When the SrBiAs (001) surface [Cmcm] (slab thickness = 4.3 Å) is calculated with r2SCAN+D3(BJ)+SOC (remark: doubtful: it includes the strain energy of another functional's geometry), the specific surface energy is 0.56 J/m^2.
We ran HSE03 on the NbRh (010) surface [P21/m] (slab thickness = 13.6 Å) (remark: doubtful: it includes the strain energy of another functional's geometry) and found that its specific surface energy is 2.50 J/m^2.
When the (11-20) surface of ZnInAsTe [R3m] (8.6 Å film) is calculated with HSE, the specific surface energy is 0.40 J/m^2.
We ran r²SCAN on the (101) surface of Ta2Sn [I4/mmm] (9.8 Å film) and found that its specific surface energy is 2.49 J/m^2.
When the NbFeIrAl (110) surface [F-43m] (slab thickness = 6.4 Å) is calculated with HSE (remark: doubtful: it includes the strain energy of another functional's geometry), the specific surface energy is 1.81 J/m^2.
We ran HSE on the La3Co2Ge4 (010) surface [C2/m] (slab thickness = 6.2 Å) (remark: doubtful: it includes the strain energy of another functional's geometry) and found that its specific surface energy is 1.35 J/m^2.
We ran r²SCAN on the (101) surface of Ti4CrGe3 [I4/mcm] (6.6 Å film) (remark: doubtful) and found that its specific surface energy is 1.72 J/m^2.
When the K2CaSn2S4 (100) surface [C2/m] (slab thickness = 6.5 Å) is calculated with GGA-PBEsol, the specific surface energy is 0.29 J/m^2.
When a (001)-oriented surface of zirconium dodecaboride (ZrB12) [Fm-3m] (slab thickness = 3.7 Å) is calculated with DFT-LDA (remark: doubtful: it includes the strain energy of another functional's geometry), the specific surface energy is 4.02 J/m^2.
We ran r2SCAN+D3(BJ)-ATM on the (11-20) surface of RbScS2 [R-3m] (9.5 Å film) and found that its specific surface energy is 0.69 J/m^2.
We ran r²SCAN on the IrCo7 (11-20) surface [R-3m] (slab thickness = 5.1 Å) (remark: doubtful: the cells may be in different spin or electronic states, so their differences needn't come from the stated change) and found that its specific surface energy is 2.54 J/m^2.
When the NbW4 (100) surface [C2/m] (slab thickness = 13.0 Å) is calculated with HSE (remark: doubtful: it includes the strain energy of another functional's geometry), the specific surface energy is 3.89 J/m^2.
We ran r2SCAN+SOC on the (100) surface of HfTa6Mo2 [C2/m] (9.8 Å film) (remark: doubtful: it includes the strain energy of another functional's geometry) and found that its specific surface energy is 3.21 J/m^2.
When the IrZnIn2 (11-20) surface [P63/mmc] (slab thickness = 11.1 Å) is calculated with r2SCAN+SOC (remark: doubtful: it includes the strain energy of another functional's geometry), the specific surface energy is 1.06 J/m^2.
When the (010) surface of ZrTaC2 [Pmmn] (4.6 Å film) is calculated with r2SCAN+rVV10 (remark: doubtful: it includes the strain energy of another functional's geometry), the specific surface energy is 2.09 J/m^2.
When the HfMn4As2 (100) surface [P42/mnm] (slab thickness = 10.4 Å) is calculated with SevenNet-l3i5 (machine-learned potential), the specific surface energy is 1.43 J/m^2.